First-principles data

Compound  Case  Functional  Remark  Result
bare (110) face of tungsten  (diisopropylamino)silane adsorbed on a full inhibitor layer of aniline (bound by aniline → C6H6N* + ½ H2; 2.0 per nm²), less one molecule per cell,, A = 1.48 nm², P = 10 Pa  transition-state theory on rev-vdW-DF2//r2SCAN+rVV10  not checked against measurements; with estimated vibrations  log10(θ) at adsorption-desorption equilibrium for the intact molecule, 250 °C, reactions ignored 0.0
bare (0001) face of ruthenium  N,N-dimethylaniline adsorbed, A = 1.01 nm², P = 10 Pa  transition-state theory on rev-vdW-DF2//r2SCAN+rVV10  this method missed its lab check on desorption  log10(θ) at adsorption-desorption equilibrium for the intact molecule, 250 °C, reactions ignored 0.0
a-Al2O3 with an OH site density of 7.2 sites/nm²  MoO2Cl2 adsorbed on a full inhibitor layer of 2,2,6,6-tetramethyl-3,5-heptanedione (enol) (bound by Hthd + OH* → C11H19O2* + H2O; 1.8 per nm²), less one molecule per cell,, A = 1.11 nm², P = 10 Pa  transition-state theory on HSE06-D3(BJ)//r2SCAN+rVV10  not checked against measurements; one patch of a glass that a learned potential made; the slab has a lower form; with estimated vibrations  log10(θ) at adsorption-desorption equilibrium for the intact molecule, 400 °C, reactions ignored -0.4
amorphous Si3N4 film surface with NH2 and NH site densities of 4.3 and 4.3 nm⁻², respectively  bis(ethylcyclopentadienyl)ruthenium adsorbed on a full inhibitor layer of CF3COOH (bound by CF3COOH + NH2* → C2O2F3* + NH3; 3.4 per nm²), A = 1.16 nm², P = 10 Pa  transition-state theory on r2SCAN+rVV10  not checked against measurements; one patch of a glass that a learned potential made; the slab has a lower form; with estimated vibrations  log10(θ) at adsorption-desorption equilibrium for the intact molecule, 250 °C, reactions ignored -7.6
bare (110) face of molybdenum  bis(ethylbenzene)molybdenum adsorbed on a full inhibitor layer of aniline (bound by aniline → C6H6N* + ½ H2; 2.6 per nm²), A = 1.54 nm², P = 10 Pa  transition-state theory on r2SCAN+rVV10  not checked against measurements; a structure isn't fully relaxed; with estimated vibrations  log10(θ) at adsorption-desorption equilibrium for the intact molecule, 250 °C, reactions ignored -6.4
a-WO3 surface (4.1 OH nm⁻²) representing the native oxide of tungsten  MoO2Cl2 adsorbed on a full inhibitor layer of (dimethylamino)trimethylsilane (bound by SiMe3(NMe2) + H* → SiC3H9* + C2H7N; 2.7 per nm²), less one molecule per cell,, A = 1.46 nm², P = 10 Pa  transition-state theory on ωB97M-V//r2SCAN+rVV10  not checked against measurements; one patch of a glass that a learned potential made; with estimated vibrations  log10(θ) at adsorption-desorption equilibrium for the intact molecule, 400 °C, reactions ignored -7.9
a-HfO2 with an OH site density of 6.7 sites/nm²  tetrakis(tert-butoxo)hafnium adsorbed, A = 2.39 nm², P = 10 Pa  transition-state theory on rev-vdW-DF2//r2SCAN+rVV10  not checked against measurements; one patch of a glass that a learned potential made  log10(θ) at adsorption-desorption equilibrium for the intact molecule, 250 °C, reactions ignored -4.7
disordered RuO2 adlayer on Ru(0001) with surface OH coverage of 3.8 per nm² (model of native RuOx on Ru)  HfCl4 adsorbed on a full inhibitor layer of (dimethylamino)trimethylsilane (bound by SiMe3(NMe2) + H* → SiC3H9* + C2H7N; 2.5 per nm²), less one molecule per cell,, A = 1.57 nm², P = 10 Pa  transition-state theory on r2SCAN+rVV10  not checked against measurements; one patch of a glass that a learned potential made; with estimated vibrations  log10(θ) at adsorption-desorption equilibrium for the intact molecule, 250 °C, reactions ignored 0.0